Calculated properties

DFT-r2SCAN gives Zr4Zn in I4/m a real part of the dielectric function at 633 nm of -3.2 and an optical dielectric constant (imaginary part, 633 nm) of 26.

DFT-r2SCAN gives Pt2ZrAl in Pnma an average atomic basin volume of platinum from Bader analysis of 24.1 Å³, an average atomic basin volume of zirconium from Bader analysis of 13.6 Å³ and an average atomic basin volume of aluminum from Bader analysis of 5.5 Å³.

DFT-r2SCAN gives BaV8O21 in P-1, No. 2 a mean Bader charge on barium atoms of 1.75 e, a mean Bader charge on vanadium atoms of 2.31 e and a mean Bader charge on oxygen atoms of -0.96 e.

DFT-r2SCAN gives Sc2AgSn in Fm-3m an unsigned on-site spin magnetic moment (Sc, w/ SOC) of 0.37 μ_B and a net μ_spin (SOC) of 1.12 μB per formula unit.